According to r2SCAN+rVV10, PbLa2Te4 (space group C2/m, no. 12) has a bulk modulus K of 32 GPa.

At the r2SCAN level, ErMn6Sn6 (space group P6/mmm, no. 191) shows a bulk modulus K of 65 GPa.

At the r2SCAN level, Ba4ZrO6 (space group R-3c, no. 167) shows a bulk modulus K of 83 GPa.

According to r2SCAN, Li3Nb6O11 (space group P-3m1, no. 164) has a bulk modulus K of 124 GPa.